Computed values

According to RPBE//rev-vdW-DF2, the reaction H2O* → OH* + H* on Ru(10-15) precovered with 1.8 acac per nm² (1.69 nm² cell, acac: acetylacetonate) (remark: the barrier may be far too high, as the path may not begin at the reactant's lowest pose; any barrier to entering the layer is left out) has an energy of the transition state relative to the gas-phase reactant of 0.53 eV.
At the rev-vdW-DF2 level, the bond-breaking step MoO₂Cl₂* → MoO₂Cl* + Cl* on hydrogen-precovered molybdenum (321), 10.8 H nm⁻² (slab cell with a surface area of 1.11 nm²) (remark: this method missed its lab check on clean surfaces' barriers; the layer rearranges into a higher form than its reference, and a lower one may exist) shows an energy of the transition state relative to the gas-phase reactant of -4.51 eV.